Calculated properties

We ran HISS + one-dimensional multiphonon theory with HSE06 coupling on an O monovacancy in cubic Y2O3 (net spin 1 μB at charge +1 and 0 μB at charge 0) (remark: other routes probably dominate; such values missed their lab check badly, and real capture can be far faster) and found that its direct multiphonon capture cross-section at 300 K (electron capture at charge +1) is 4.6e-15 cm².
We ran rev-vdW-DF2//r2SCAN+rVV10 on the reaction HfCl4 → HfCl3* + Cl* on ZnO(0001) (wurtzite, hydroxylated, bridging OH 5.6/nm²) (1.08 nm² cell) (remark: r2SCAN+rVV10 missed its lab check on barriers; includes a rearrangement of the surface; the polar slab has an unscreened field) and found that its activation barrier (from the adsorbed state) is 0.48 eV.